DFT results

## COF₂ release from HF₂Si-OCF₃
CCSD(T) at the basis limit results
reaction barrier height ΔE‡: 1.354 eV
E_rxn: -0.206 eV